Computed values

When the gas-phase reaction SiMe3(SiH3) → SiMe2(SiH3) + Me is calculated with a collision-limit estimate on ωB97M-V//PBE0-D3(BJ) (remark: not checked against measurements), the maximum possible log10 k∞ at 200 °C, k∞ in s⁻¹ is -22.5, the maximum possible log10 k∞ at 300 °C, k∞ in s⁻¹ is -15.3 and the maximum possible log10 k∞ at 400 °C, k∞ in s⁻¹ is -10.2.

When fluorine in an interstitial position (F$_{\mathrm{i}}$) in hexagonal gallium nitride (charge +1, atom: N with 1 F at 1.52 Å and 3 Ga at 1.96 to 2.00 Å, 1.5 Å from the defect) is calculated with r2SCAN ΔSCF (remark: such values missed their lab check; less sure, as charge may have moved towards the hole), the E$_{B}$(N 1s) − E$_{B}$(N 1s, perfect crystal) is 2.54 eV and the final-state contribution to the N 1s core-level shift relative to the perfect crystal is -0.11 eV.

We ran binary-encounter-Bethe (BEB) theory on Hartree-Fock orbitals with an ωB97M-V threshold on gaseous SiF3(OCH2CF3) (name: trifluoro(2,2,2-trifluoroethoxy)silane) (remark: not checked against measurements) and found that its maximum total EI cross section is 11.8 Å² and its electron kinetic energy at the ionisation cross-section peak (E$_{peak}$) is 118 eV.

When free-standing α-Ga$_{2}$O$_{3}$ in the corundum structure (R-3c, (0001) slab, thickness = 4 cation layers) (pristine surface, indexed using lattice parameters 5.0, 5.0 and 13.4 Å) is calculated with r2SCAN+rVV10 (remark: not checked against measurements), the effective coordination number in cation layer 1 from the surface, averaged over both faces is 4.3 and the effective coordination number in cation layer 2 from the surface, averaged over both faces is 5.9.

When the initial uptake of bis(ethylcyclopentadienyl)ruthenium after the inhibitor butanal (100 Pa; a full layer wherever it stays) on clean Ru(0001) vs. amorphous HfO$_{2}$ with 6.7 OH/nm² (gas-phase precursor at a pressure of 10 Pa) is calculated with transition-state theory on r2SCAN+rVV10 (no better than guessing on published processes) (remark: this method missed its lab check on sticking probabilities; first steps on ideal surfaces, not a film's selectivity; one patch of a glass that a learned potential made; this approach missed its lab check on selectivity; uptake on HfO2 is rough; uptake on Ru(0001) is rough), the log10 of the relative uptake rate on Ru(0001) versus HfO$_{2}$ at 250 °C is 1.9 and the log10 of the relative uptake rate on Ru(0001) versus HfO$_{2}$ at 350 °C is 1.5.

We ran r2SCAN+rVV10//rev-vdW-DF2 on the reaction Ir(MeCp)* + H* → Ir* + MeCpH* on Ir(211) (MeCpH: 1-methylcyclopentadiene) (remark: this method puts whole depositions too far uphill) and found that its reaction energy with each species adsorbed separately is 0.38 eV.

We ran a collision-limit estimate on ωB97M(2)//PBE0-D3(BJ) on the gas-phase reaction HfBr3 → HfBr2 + Br (remark: not checked against measurements) and found that its maximum possible log10 k∞ at 200 °C, k∞ in s⁻¹ is -31.8, its maximum possible log10 k∞ at 300 °C, k∞ in s⁻¹ is -23.4 and its maximum possible log10 k∞ at 400 °C, k∞ in s⁻¹ is -17.6.

When an O atom (bonded to 1 In and 2 Ga; 2.88 Å from the defect) at an O vacancy holding one H (charge -1; as H on metal; the missing O was bonded to 1 Ga and 3 Zn; nearest metals Zn at 1.8 Å, Zn at 1.9 Å, Zn at 2.0 Å, Ga at 3.0 Å and In at 3.3 Å) in InGaZnO$_{4}$ in the amorphous phase is calculated with DFT (r2SCAN) (remark: such values missed their lab check; a learned potential made the glass; it may ionize in a larger cell; metals trap two of the electrons, and in HSE06 such forms are almost never as stable as charge +1), the ¹⁷O NMR quadrupolar coupling parameter C_Q is 5.74 MHz and the quadrupole asymmetry parameter η is 0.77.

When Zn(C$_{2}$H$_{5}$)$_{2}$F(a) + MoF$_{5}$(a) → Mo(C$_{2}$H$_{5}$)F$_{5}$(a) + Zn(C$_{2}$H$_{5}$)F(a) on a Mo(110) surface is calculated with r2SCAN+rVV10//rev-vdW-DF2 (remark: the same calculation in rev-vdW-DF2 missed its lab check; a bond is so stretched that an adsorbate may be little more than its pieces; the barrier may be far too high, as the path may not begin at the reactant's lowest pose; only an estimate, as no saddle converged; a reactant or product has no intact minimum), the activation energy relative to the separately adsorbed reactants is 1.04 eV.

We ran harmonic transition-state theory on RPBE//rev-vdW-DF2 on the reaction TaH2(Cp)* → TaH2* + (Cp)* on N-terminated ε-TaN(10-11) (remark: a much lower path may exist; DFT didn't follow the whole path) and found that its 200 °C forward rate constant, log10(k/s⁻¹) is -7.1, its 300 °C forward rate constant, log10(k/s⁻¹) is -3.6, its 400 °C forward rate constant, log10(k/s⁻¹) is -1.1 and its log10 of the site-normalized backward rate constant in s⁻¹ at unit coverages, 300 °C is 11.6.

When the reaction H2O(g) → O(surface) + H2(g) on initially bare W(110), after adsorbing 21.2 O per nm² (0.85 nm² cell) is calculated with r2SCAN+rVV10 (remark: this method missed its lab check; a rebuilt layer, which a real surface needn't reach; this coverage is unstable against its neighbours, or a lower structure was missed), the average reaction energy from zero to this coverage is -1.17 eV.

When the gas-phase dissociative ionization e⁻ + MeCH=NH → CH2CHNH⁺ (rearranged) + H + 2 e⁻ (parent molecule: ethanimine) is calculated with B2GP-PLYP-D3(BJ)//ωB97X-D3(BJ) (remark: this method's mean absolute error is over its lab check's limit), the 0 K thermochemical limit for the reaction is 12.01 eV.

When LaPdO3 [Pnma] (r2SCAN structure, axes c < a < b) is calculated with LAK, the Fermi velocity averaged over the Fermi surface is 4.54 ×10⁵ m/s.

When ZrO$_{2}$:Sc (Pca2₁, 6.25% cation-site substitution, 1.56% of O sites vacant for charge balance) (Zr$_{30}$Sc$_{2}$O$_{63}$ SQS supercell, one configuration, matched to the polar phase's (001) plane at 0% biaxial strain, own lowest-energy orientation) is calculated with DFT (PBEsol) (remark: not checked against measurements), the energy relative to the polar orthorhombic Pca2_1 film is 0.0 meV per formula unit.

We ran optB88-vdW//rev-vdW-DF2 on the splitting of AlH(CH$_{3}$)$_{2}$* into AlH(CH$_{3}$)* and CH$_{3}$* on the aluminum-terminated (001) face of theta-CuAl$_{2}$ after preadsorption of 21.9 copper atoms per square nanometer (in-plane cell area 1.46 nm²) (remark: the same calculation in rev-vdW-DF2 missed its lab check on clean surfaces' barriers; the surface itself rearranges; the layer rearranges into a lower form than its reference; it may split as it lands; the layer has a lower arrangement that the search missed; counts from the reactant's rearranged layer; the top may be too high, as its layer is in a higher form than the reactant's; the layer is metastable; the top lies below the separated reactants or products) and found that its activation barrier relative to the adsorbed reactant is 0.74 eV.

We ran RPBE at r2SCAN's lattice on the sodium-hydrogen pair (Na$_{\mathrm{Cu}}$–H$_{\mathrm{i}}$) in Cu$_{2}$O (copper(I) oxide) [Pn-3m] (net charge 0, C1 with pseudo-Cs symmetry) and found that its average distance between the defect H atom and 3 neighboring Cu atoms is 1.769 Å.